| Crystal | System | Method | Length of the new P-C bond in the product [Å] | Length of the new H-C bond in the product [Å] |
|---|---|---|---|---|
| otherwise H-covered 2×1 surface of diamond(001) | reaction PH3(g) → PH2* + H* (dissociative adsorption) at the two atoms of one dimer (bare C and bare C), 1.01 nm² surface cell | r2SCAN+rVV10 | 1.88 | 1.09 |